Mg3ZnCd2S3Se3 (Cm, monoclinic), -3% uniaxial strain along [010]
functional: r²SCAN
lattice constant a: 7.225 Å
lattice constant b: 12.00 Å
lattice constant c: 7.205 Å
density: 3.954 g/cm³
mean distance to the nearest neighbour: 2.451 Å
shortest distance from S to its first shell of neighbours: 2.353 Å

stannite Cu2MnSnS4 (I-42m), +1.5% biaxial strain in the (100) plane
functional: PBE
volume: 20.9 Å³ per atom

Mg6S5Se (P3m1, trigonal), +1% biaxial strain in the (10-10) plane
functional: LDA
calculated smallest direct gap: 2.244 eV

ordered Sn0.5Ge0.5 (Pmma, orthorhombic), +1.6% uniaxial strain along [100]
functional: PBEsol
longest distance from Sn to its first shell of neighbours: 2.785 Å
mean transverse strain: -0.417 %

Sn2GeSi (P-4m2)
functional: PBE+D3
remark: doubtful
elastic constant C44: 37.23 GPa
Poisson's ratio (Hill average): 0.261
Vickers hardness (empirical estimate): 4.469 GPa
longitudinal speed of sound in a polycrystal: 4.313 km/s
transverse speed of sound in a polycrystal: 2.451 km/s
elastic Debye temperature: 265.6 K

indium aluminum arsenide (In6AlAs7) (Cm, monoclinic), -1.6% uniaxial strain along [100]
functional: PBEsol+D3
remark: doubtful: the gap is so narrow that the bands may be crossed or inverted
calculated smallest direct gap: 0.033 eV

ordered Sn0.25Si0.75O2 (P3m1, trigonal)
functional: PBE
electron effective mass: 0.77 electron masses

cadmium cobalt zinc oxide (CdCo2Zn7O10) (P3m1, trigonal)
functional: r²SCAN
largest spin moment on one atom: 2.650 μB